Calculated properties

DFT-HSE06 gives LiLaBe2H8 [P-3] a calculated smallest direct band-gap energy E$_{g}$,dir of 4.36 eV and a calculated SOC-corrected band gap of 4.23 eV.
DFT-r2SCAN predicts that LaNi$_{4}$In$_{6}$ [I$\bar{4}$2m] has an imaginary dielectric function ε$_{2}$ (interband only) at 0.5 eV of 24, an imaginary dielectric function ε$_{2}$ (interband only) at 0.75 eV of 35, an imaginary dielectric function ε$_{2}$ (interband only) at 1 eV of 42, an imaginary dielectric function ε$_{2}$ (interband only) at 1.25 eV of 32, an imaginary dielectric function ε$_{2}$ (interband only) at 1.5 eV of 26 and an imaginary dielectric function ε$_{2}$ (interband only) at 2 eV of 33.
DFT-r2SCAN gives Y$_{3}$Pd$_{13}$B$_{2}$ [P6/mmm] an average atomic basin volume of yttrium from Bader analysis of 15.7 Å³, an average atomic basin volume of palladium from Bader analysis of 18.2 Å³ and an average atomic basin volume of boron from Bader analysis of 7.0 Å³.
DFT-r2SCAN predicts that MoFe14Si [Cmmm] has an EFG V$_{zz}$ (Mo) of 5.52 ×10²¹ V/m², an asymmetry parameter of the electric field gradient at Mo of 0.45, a Mo quadrupolar coupling constant C$_{Q}$ (absolute value) of 2.94 MHz, a highest-frequency Mo NQR line of 0.849 MHz, an EFG V$_{zz}$ (Si) of -1.08 ×10²¹ V/m² and an asymmetry parameter of the electric field gradient at Si of 0.67.
DFT-r2SCAN predicts that CaZrZn$_{2}$ [P4/mmm] has an average volume per atom of 20.9 Å3/atom.
r2SCAN+U shifted to the HSE06 gap gives FeCrF5 [P-1] a refractive index at 42° from [001] at a wavelength of 589 nm of 1.56, a refractive index at 589 nm for light polarized at 35° to a of 1.59 and a refractive index at 589 nm in a direction 27° from the b axis of 1.60.
DFT-r2SCAN predicts that RaNb$_{2}$O$_{6}$ [P2$_{1}$/c] has an electron occupation of the 4d subshell per niobium atom of 2.5, an occupied Nb 4d band center relative to the valence band maximum of -3.54 eV, an electron occupation of the 2p subshell per oxygen atom of 4.9 and an occupied O 2p band center relative to the valence band maximum of -2.20 eV.
DFT-r2SCAN gives PtTi6N4 [Cmcm] a real part of the dielectric constant at a wavelength of 633 nm of -4.4 and an imaginary dielectric function ε$_{2}$(633 nm) of 17.